Computed values

Compound; Space group; System; Theory; Remark; Result; observed
V3W (110); No. 225; 8.5 Å slab; HISS; -; theoretical band gap 0.00 eV; -
SrBi2O4; No. 12; phosphorus-on-oxygen substitution (site 2 of 4), substitution level 1/16; r2SCAN+rVV10; -; "total magnetization of the cell 1 μ_B; largest atomic spin magnetic moment 0.524 μ_B"; -
B-type Y2O3; -; -; r2SCAN50; -; "theoretical maximum gap around the Fermi energy 8.956 eV; theoretical energy gap between occupied and unoccupied states 8.956 eV"; Y2O3 (Ia-3): band gap = 5.6 eV (approximate value)
CaPt2Ga2 (100); No. 139; 6.1 Å slab; optB88-vdW; -; work function Φ 4.01 eV; -
Ti3N; No. 167; vanadium-on-titanium substitution, substitution level 1/24; HSE06; -; substitution energy 0.39 eV; -
Ni3CuAl3 (11-20); No. 160; 4.0 Å slab; r²SCAN; doubtful: it includes the strain energy of another functional's geometry; surface energy γ 1.56 J m⁻²; -
Ga2PBi; No. 122; -; HISS; -; theoretical band gap 0.77 eV; -
Sr2AuN (010); No. 11; 7.8 Å slab; HISS; doubtful: it includes the strain energy of another functional's geometry; surface energy γ 0.49 J m⁻²; -
K3BiO4; P-1; (110) surface, 7.6 Å film; PBEsol; -; IP 4.33 eV; -
CaTl2I4; No. 12; -; PBEsol; -; minimum distance between any two atoms 3.088 Å; -
Pd4Ge; Cmmm; neutral H interstitial, 30-atom cell; OFR2; -; near-Fermi-level density of states (DOS, window half-width ≈ 0.4 eV) 0.461 states/eV per atom; -
Nb2Pt2S6TeSe; No. 8; -; r2SCAN+rVV10; doubtful: it includes the strain energy of another functional's geometry; excess enthalpy over a mechanical mixture of Pm NbPtS3Se and Pm NbPtS3Te -6.940 meV atom⁻¹; -